Within PBE+D3(BJ), a neutral missing C atom (site 1 of 3) in Si₂CGe (space group Cm, monoclinic) (36-atom supercell, elemental reference states) (remark: doubtful: it includes the strain energy of another functional's geometry) is found to have a formation energy of -0.70 eV.
A neutral interstitial O atom in CV₂ (space group P3̄m1, trigonal) (V-rich environment, 27 atoms per supercell) was studied in rev-vdW-DF2 (remark: doubtful: it includes the strain energy of another functional's geometry), where its formation energy equals -3.26 eV.
A neutral missing As atom in cubic AlAs (As-rich environment, 54 atoms per supercell) was studied in SevenNet-l3i5 (machine-learned potential), where its formation energy equals 3.55 eV.
A neutral interstitial H atom in SrCu₂S₂ (space group I4/mmm, tetragonal) (45-atom supercell, elemental reference states) was studied in DFT-LDA (remark: doubtful: it includes the strain energy of another functional's geometry), where its formation energy equals 1.37 eV.